First-principles data

* AgFeBr4 (space group P-42c, no. 112), element: Fe: r2SCAN+U+V (U and V by linear response) r2SCAN+U+V max. site moment 3.98 μ_B